non-crystalline tantalum zirconium oxide (Zr/(Ta+Zr) = 0.42) by r2SCAN+rVV10 (remark: a learned potential made the glass; this method failed its lab check; its conductivities tend to be low) → Allen–Feldman thermal conductivity κAF at T = 100 K 0.407 W/(m K), Allen–Feldman thermal conductivity κAF at T = 150 K 0.562 W/(m K), Allen–Feldman thermal conductivity κAF at T = 200 K 0.676 W/(m K), Allen–Feldman thermal conductivity κAF at T = 250 K 0.759 W/(m K), Allen–Feldman thermal conductivity κAF at T = 400 K 0.897 W/(m K), Allen–Feldman thermal conductivity κAF at T = 500 K 0.942 W/(m K)